aluminum arsenide in F-43m, [100] tensile deformation with full transverse and shear relaxation by r2SCAN → ε_trans along [010] at ε_axial = +1% -0.3 %, ε_trans along [010] at ε_axial = +2.5% -0.8 %, ε_trans along [010] at ε_axial = +5% -1.5 %, ε_trans along [010] at ε_axial = +7.5% -2.1 %, ε_trans along [010] at ε_axial = +10% -2.7 %, ε_trans along [010] at ε_axial = +12.5% -3.2 %
molybdenum disilicide in I4/mmm, C11b structure, uniaxial [001] tension superimposed on a constant hydrostatic tensile stress of 2 GPa, other stress components relaxed, stress and strain relative to the hydrostatic state by r2SCAN (remark: past the first instability in r2SCAN) → ε_trans along [100] at ε_axial = +10% -1.5 %, ε_trans along [100] at ε_axial = +12.5% -1.8 %, ε_trans along [100] at ε_axial = +15% -2.1 %, ε_trans along [100] at ε_axial = +17.5% -2.4 %, ε_trans along [100] at ε_axial = +20% -2.6 %, ε_trans along [100] at ε_axial = +22.5% -2.7 %
germanium in Fd-3m, [221] tensile deformation with full transverse and shear relaxation by r2SCAN → ε_trans along [1-10] at ε_axial = +1% -0.1 %, ε_trans along [1-10] at ε_axial = +2.5% -0.1 %, ε_trans along [1-10] at ε_axial = +5% -0.2 %, ε_trans along [1-10] at ε_axial = +7.5% -0.3 %, ε_trans along [1-10] at ε_axial = +10% -0.2 %, ε_trans along [1-10] at ε_axial = +12.5% -0.3 %
gallium(III) nitride in P63mc, B4 structure, compression ∥ [0001], uniaxial stress state by r2SCAN → transverse strain ε_[2-1-10] under an applied compressive strain of 0.8% 0.2 %, transverse strain ε_[2-1-10] under an applied compressive strain of 2% 0.4 %, transverse strain ε_[2-1-10] under an applied compressive strain of 4% 0.9 %, transverse strain ε_[2-1-10] under an applied compressive strain of 6% 1.4 %, transverse strain ε_[2-1-10] under an applied compressive strain of 8% 2.0 %, transverse strain ε_[2-1-10] under an applied compressive strain of 10% 2.6 %
silicon in Fd-3m, periodically ordered alloy containing 1 As_Si per 32 Si lattice sites, I-43m Si31As cell, zero net charge, [111] tensile loading, transverse and shear stresses relaxed by r2SCAN (remark: run without spin, though a magnetic state lies lower at the highest stress) → ε_trans along [1-10] at ε_axial = +1% -0.2 %, ε_trans along [1-10] at ε_axial = +2.5% -0.5 %, ε_trans along [1-10] at ε_axial = +5% -0.9 %, ε_trans along [1-10] at ε_axial = +7.5% -1.2 %, ε_trans along [1-10] at ε_axial = +10% -1.4 %, ε_trans along [1-10] at ε_axial = +12.5% -1.6 %
aluminum nitride in P63mc, hexagonal wurtzite, hydrostatic pressure held at 4 GPa, stretched along [2-1-10], other stresses kept at their hydrostatic values, stress and strain zeroed after pressurization by r2SCAN → ε_trans along [0001] at ε_axial = +15% -5.4 %, ε_trans along [0001] at ε_axial = +16.2% -7.1 %
tantalum metal in Im-3m, [110] tensile deformation with full transverse and shear relaxation by r2SCAN → ε_trans along [001] at ε_axial = +1% -0.5 %, ε_trans along [001] at ε_axial = +2.5% -1.1 %, ε_trans along [001] at ε_axial = +5% -2.3 %, ε_trans along [001] at ε_axial = +7.5% -3.9 %
indium(III) phosphide in F-43m, [100] tensile test under a steady hydrostatic tensile preload of 2 GPa, otherwise free to deform, stress and strain zeroed after preloading by r2SCAN → ε_trans along [010] at ε_axial = +30% -5.3 %, ε_trans along [010] at ε_axial = +32.5% -5.7 %, ε_trans along [010] at ε_axial = +35% -6.1 %, ε_trans along [010] at ε_axial = +37.5% -6.5 %, ε_trans along [010] at ε_axial = +40% -7.2 %
tantalum mononitride in P-6m2, structure type WC, [2-1-10] tensile test at a constant 4 GPa confining pressure, otherwise relaxed, stress and strain zeroed after hydrostatic loading by r2SCAN → transverse strain perpendicular to the loading direction and to [0001] at 1% tensile strain -0.3 %, transverse strain perpendicular to the loading direction and to [0001] at 2.5% tensile strain -0.7 %, transverse strain perpendicular to the loading direction and to [0001] at 5% tensile strain -1.3 %, transverse strain perpendicular to the loading direction and to [0001] at 7.5% tensile strain -2.0 %, transverse strain perpendicular to the loading direction and to [0001] at 10% tensile strain -2.7 %, transverse strain perpendicular to the loading direction and to [0001] at 12.5% tensile strain -3.2 %
ruthenium aluminide in Pm-3m, [111] tensile deformation with full transverse and shear relaxation by r2SCAN (remark: run without spin, though a magnetic state lies lower at the highest stress; past the first instability in r2SCAN) → ε_trans along [1-10] at ε_axial = +30% -7.2 %
SiC in P63mc, 4H polytype, in tension along [2-1-13], other stresses relaxed by r2SCAN → transverse strain perpendicular to the loading direction and to [01-10] at 1% tensile strain -0.1 %, transverse strain perpendicular to the loading direction and to [01-10] at 2.5% tensile strain -0.4 %, transverse strain perpendicular to the loading direction and to [01-10] at 5% tensile strain -0.7 %, transverse strain perpendicular to the loading direction and to [01-10] at 7.5% tensile strain -1.0 %, transverse strain perpendicular to the loading direction and to [01-10] at 10% tensile strain -1.4 %, transverse strain perpendicular to the loading direction and to [01-10] at 12.5% tensile strain -1.7 %
W in Im-3m, in compression along [110], other stresses relaxed by r2SCAN → strain perpendicular to both the compression axis and [001] at 0.8% axial shortening 0.3 %, strain perpendicular to both the compression axis and [001] at 2% axial shortening 0.7 %, strain perpendicular to both the compression axis and [001] at 4% axial shortening 1.4 %, strain perpendicular to both the compression axis and [001] at 6% axial shortening 2.0 %, strain perpendicular to both the compression axis and [001] at 8% axial shortening 2.7 %, strain perpendicular to both the compression axis and [001] at 10% axial shortening 3.3 %